Calculated properties

tetragonal intermetallic TaCoAl$_2$ (#123) | PBE (remark: doubtful) | near-E$_F$ spin polarization -18.86 % | maximum atom-resolved spin moment 0.385 μB